First-principles data

At the r2SCAN level, MgCuO2 (P-6m2) (+1% biaxial strain in the (0001) plane) (remark: doubtful: the k-mesh, or the interpolation on it, may be too coarse) shows a strain energy of 1.276 meV/atom.

According to MACE-MPA-0 (machine-learned potential), β-FeSO₄ (+3% strain applied along the [001] axis) has a strain energy of 1.932 meV/atom and a uniaxial normal stress (compression negative) of 1.615 GPa.